With PBE, we obtain for Li2BrCl (space group P-4m2) a density of 2.31 g/cm³ and a cohesive energy of 3.22 eV/atom. With r2SCAN, we obtain for NaLi2NbO4 (space group Pc) (no spin) a density of 3.20 g/cm³ and a cohesive energy of 5.27 eV/atom. With a learned potential, which relaxed it where DFT didn't, we obtain for MnPtBe (space group I4mm) a volume, as a learned potential alone relaxes it of 12.60 Å³ per atom, a formation energy, as a learned potential alone relaxes it of -0.424 eV per atom and an energy above rivals, as a learned potential alone relaxes it of 112 meV per atom. Calculations on SiP$_2$ (silicon diphosphide) (space group Pnnm) with r²SCAN+rVV10 yield a density of 3.12 g/cm³, an energy above competing phases of 36 meV/atom, a cohesive energy of 4.11 eV/atom and a states at Fermi level of 0.13 per eV per atom.